formula	case	method	remark	overall reaction energy per removed atom [eV]
fluorinated α-Al2O3(0001), θ(F) = 10.2 nm⁻²	reaction Al* + 3 F* + 3 Ga(NMe2)3(g) → Al vacancy + Al(NMe2)3(g) + 3 GaF(NMe2)2(g) at a top Al atom (originally bonded to 3 F and 3 O), restructured surface, 1.37 nm² supercell	HSE06-D3(BJ)//r²SCAN+rVV10	r2SCAN+rVV10 missed its lab check on which materials etch; the starting site has a lower form; the surface has many rebuilt forms, and lower ones may exist	5.47